Simulation summary

Ge/Si(110) heterojunction
functional: r2SCAN meta-GGA
valence band offset ΔE$_{v}$ (positive if lower in Si): 0.85 eV
conduction band offset ΔE$_{c}$ (positive if lower in Si): 0.03 eV

the interface of Si0.5Ge0.5 on Ge(001)
functional: HSE06 hybrid DFT
remark: the alloy is an ordered stand-in
valence band offset ΔE$_{v}$ (positive if lower in Ge): -0.11 eV
conduction band offset ΔE$_{c}$ (positive if lower in Ge): -0.22 eV

the interface of Al0.5Ga0.5As on GaAs(001)
functional: HSE06 hybrid DFT
valence band offset ΔE$_{v}$ (positive if lower in GaAs): -0.25 eV
conduction band offset ΔE$_{c}$ (positive if lower in GaAs): 0.24 eV